formula	symmetry	functional	formation enthalpy [eV atom⁻¹]
Tl3BiSe4	I4/mmm	r²SCAN+SOC	-0.31
Zr2TiNi	P4/mmm, #123	LDA	-0.19